Computed values

Q: What does rev-vdW-DF2//r2SCAN+rVV10 give for hexafluoroacetylacetone (enol) adsorbed on amorphous SiO2 with 4.1 OH per nm² (1.45 nm² cell) (remark: not checked against measurements; one patch of a glass that a learned potential made; the slab has a lower form)?
A: The adsorption energy for molecular (undissociated) adsorption, negative if favorable is -0.80 eV.